Computed values

We ran vdW-DF3-opt1 on Be₂Zn₄S₂Te₃Se [C2, No. 5] and found that its harmonic average of the effective mass of holes over crystal directions is 0.275 m_e. We ran mTASK on Rb₂CdZn₂O₄ [C2/m, No. 12] (remark: doubtful) and found that its harmonic average of the effective mass of holes over crystal directions is 1.857 m_e.